Calculated properties

Compound  Space group  Case  Theory  Remark  Result
NaZnInTe3  P21  temperature: 300  r2SCAN  -  largest principal value of the r2SCAN BTE lattice thermal conductivity tensor at 300 K 1.02 W m-1 K-1; isotopically pure average lattice thermal conductivity at 300 K (r2SCAN, BTE) 0.98 W m-1 K-1; four-phonon scattering fraction for heat-carrying modes at 300 K from the Boltzmann transport equation with r2SCAN 22 %; phonon mean free path at 50% cumulative lattice thermal conductivity at 300 K (BTE, r2SCAN) 24.3 nm
Ni6Ga2C  Fm-3m  -  r2SCAN  -  net spin moment 0.00 μB/atom
AgPt<sub>2</sub>Se<sub>3</sub>  P-3m1  -  r2SCAN+rVV10  -  m*<sub>DOS</sub>,e 0.69 m₀; minimum directional electron effective mass 0.15 m₀; largest principal value of the conduction-band effective mass tensor 0.38 m₀; vertical energy gap from the conduction band edge to the next band up 1.65 eV; hole density-of-states effective mass 4.32 m₀; smallest principal effective mass of holes 0.78 m₀
Tl4BaV2O8  Cm  -  r2SCAN+rVV10  -  mass density 6.81 g/cc; energy of cohesion 5.03 eV/atom
ZrSCl6  P-1  -  HSE06  -  calculated smallest direct gap 3.90 eV
PdAgH<sub>2</sub>  R-3m  -  r2SCAN  -  net spin moment 0.00 μB/atom
LiAu<sub>2</sub>PS<sub>4</sub>  I222  -  r2SCAN+D4  -  lowest zone-centre optical mode frequency 44 cm-1; highest optical phonon frequency for q → 0 including the nonanalytic term 545 cm-1
TbSc<sub>4</sub>S<sub>5</sub>  C2/m  -  linear response in r2SCAN  -  λ<sub>ep</sub> 0.84
ThIr<sub>2</sub>Si<sub>2</sub>  I4/mmm  -  r2SCAN  -  mass density 13.03 g/cc; energy above the convex hull of competing phases 37 meV/atom; energy of cohesion 7.03 eV/atom; electronic density of states at the Fermi level N(E<sub>F</sub>) 0.35 per eV per atom
In<sub>6</sub>MoO<sub>12</sub>  R-3  -  r2SCAN  -  average volume per atom 12.3 Å3/atom
brannerite-type CdV2O6  C2/m  gap: HSE06, wavelength: 589, thickness: 500  r2SCAN with independent particles and HSE06's gap, where absorption reaches 1 per μm  by direct transitions alone, 0.08 eV above the indirect gap  photon energy at α = 1 × 10⁴ cm⁻¹ 3.77 eV
Li4Pb7  Immm  -  r2SCAN+rVV10  -  mass density 8.88 g/cc; energy of cohesion 2.75 eV/atom; electronic density of states at the Fermi level N(E<sub>F</sub>) 0.361 per eV per atom
TaVH<sub>3</sub>  P4/nmm  compare: mixture  RPBE  -  RPBE equilibrium volume 8.09 Å3/atom; E<sub>form</sub> (GGA-RPBE) -0.100 eV/atom
MgMoPt  F-43m  wavelength: 633, thickness: 10  PBE  -  chroma √(a*² + b*²) 19; solar absorptance of a flat surface 37 %; luminous transmittance T<sub>lum</sub> at a film thickness of 10 nm 25 %; width of the hyperbolic energy window 0.00 eV
ScZrPS  P4/mmm  -  r2SCAN  -  mass density 4.55 g/cc; energy above the convex hull of competing phases 64 meV/atom; energy of cohesion 5.79 eV/atom; electronic density of states at the Fermi level N(E<sub>F</sub>) 0.48 per eV per atom
InAl3As4  P-43m  -  r2SCAN+rVV10  -  average volume per atom 23.9 Å3/atom